compound & case & theory & remark & band position (harmonic approximation) [cm^-1] & harmonic wavenumber after deuteration (H → D) [cm^-1] \\
\hline
(101) surface of α-cristobalite SiO2 with 4.9 Q³ silanols/nm² & band of the bend of OH bonded to Hf and Si (one mode per cell) at the reacting site before the step O-HfI3* + H2S → O-HfI2(SH)* + HI (earlier: HfI4 binds at O-H and loses I as HI), 1.6 nm² cell & r2SCAN+rVV10 & such values missed their lab check in r2SCAN+rVV10 & 1148 & 872 \\